Q: What does OFR2 give for A15 Nb3Al (space group Pm-3n)?
A: The density of states within about 0.4 eV of the Fermi level is 1.258 states/eV per atom.

Task: estimate the r²SCAN result for the (100) surface of EuPdGe3 (space group I4mm) (4.4 Å film).
Answer: magnetic moment 1.47 μB per atom

Q: What does LDA give for Cl on the F site (Cl_F) (7-fold site) in rhombohedral Ag6SrF8 (space group R-3) (substitution level 1/24) (remark: doubtful: it includes the strain energy of another functional's geometry)?
A: The substitution energy is 1.23 eV.

Q: What does r2SCAN+rVV10 give for the (001) surface of tetragonal Cu3NiPt2 (space group I41/amd) (d_slab = 11.0 Å)?
A: The density of states within about 0.2 eV of the Fermi level is 0.955 states/eV per atom.

Task: estimate the SevenNet-l3i5 (machine-learned potential) result for monoclinic GaZnMgY3 (space group Cm).
Answer: volume 24.1 Å³ per atom

Task: estimate the HSE12 result for a (101)-oriented slab of Cu3Ag2 (thickness t ≈ 8 Å).
Answer: theoretical band gap 0.00 eV

Q: What does HSE06 give for the (110) surface of tetragonal CuNi2Co (space group P4/mmm) (d_slab = 7.0 Å) (remark: doubtful: the run may have ended in a false, metastable or unconverged electronic or spin state)?
A: The work function is 4.23 eV.

Q: What does PET-OMat-S (machine-learned potential) give for Ni3AsS (space group Pmc21) (remark: without LO-TO splitting)?
A: The highest zone-center phonon is 394 cm⁻¹.

Task: estimate the PBEsol result for a neutral missing Fe atom (v_Fe) (site 2 of 4) in monoclinic CoFe5Ge6 (space group P2/m) (vs. pure elements, 24 atoms/cell).
Answer: formation energy 0.89 eV

Task: estimate the DD-r2SCANH result for neutral antisite Na on the Tl sublattice (Na_Tl) in rhombohedral TlLiNa2Cl6 (space group R3) (cell size N_atoms = 40) (remark: doubtful).
Answer: theoretical widest gap near the Fermi level 3.901 eV

Task: estimate the AM05 result for hexagonal Ag3Pd (space group P63/mmc).
Answer: density of states within about 0.4 eV of the Fermi level 0.297 states/eV per atom

Q: What does HSE06 give for rhombohedral CoFe4Ge2 (space group R-3m)?
A: The density of states within about 0.4 eV of the Fermi level is 0.278 states/eV per atom, the spin polarisation near the Fermi level is -30.82 % and the largest spin moment on one atom is 2.995 μB.

Task: estimate the LDA result for cubic Al2NiW (space group Fm-3m).
Answer: density of states within about 0.4 eV of the Fermi level 0.850 states/eV per atom

Task: estimate the PBEsol result for the (100) surface of orthorhombic SnRuLi2O6 (space group Pnn2) (d_slab = 7.4 Å).
Answer: surface energy 0.62 J/m²

Task: estimate the PBEsol result for Sc on the Hf site (Sc_Hf) (site 2 of 2) in hexagonal Hf3SrAs4 (space group P63/mmc) (substitution level 1/18).
Answer: density of states within about 0.4 eV of the Fermi level 0.334 states/eV per atom

Task: estimate the SCAN+rVV10 result for Si8Ge3C3Sn2 (space group Pm) (remark: doubtful: it includes the strain energy of another functional's geometry).
Answer: formation energy 0.38 eV per atom